Crystal; Symmetry; System; Theory; Azimuthally averaged tensile surface stress [N/m]
chalcopyrite BeGeN2; -; (101) slab, terminated by a half layer of N over Be; r²SCAN; -0.2
C15 NbCr2; Fd-3m; (110) surface, ending in half a plane of Cr over NbCr; r²SCAN; 3.6
NiPV; Pnma; (001) slab, terminated by V over P; r²SCAN; 1.7
C12H12CdI2N6; P-1; (11-1) slab, terminated by 2 H over 2 H and C2I; r²SCAN+rVV10; 0.1
γ-lithium tetrathiophosphate; -; (110) slab, terminated by Li over S, Li and S; r²SCAN; 0.1
AsIrMgO6; P-31c; (10-10) slab, terminated by AsO2 (out of IrAsO4) over IrO2 (out of IrAsO4) and Mg2O4; r²SCAN; -0.7
Ca2CuZn2P3; P63/mmc; (11-20) surface, ending in Ca2CuZn2P3 over Ca2CuZn2P3; r²SCAN; 0.2
BiIn6; R-3; (10-11) slab, terminated by In over In and In; r²SCAN; 0.6
SbSe3Te; P2_1/m; (110) slab, terminated by Se over 2 Se; r²SCAN+rVV10; -0.3
In2IrSr; Cmcm; (010) slab, terminated by Sr over 2 In; r²SCAN; 0.7
iron disilicide; P4/mmm; (100) slab, terminated by a half layer of Si over Fe; r²SCAN; 1.2
HfCo2Si2; I4/mmm; (001) surface, ending in half a plane of Hf over Si; r²SCAN; 1.1
hafnium monosilicide; Cmcm; (111) slab, terminated by Si over Hf; r²SCAN; 2.0
BNa2O5U; Cmcm; (110) slab, terminated by O over U; r²SCAN+U; 0.6
Ru2Si2Y; I4/mmm; (001) slab, terminated by a half layer of Y over Si; r²SCAN; -0.2
MgCr6P4; P-6m2; (11-20) surface, ending in P over 2 Cr; r²SCAN; 0.3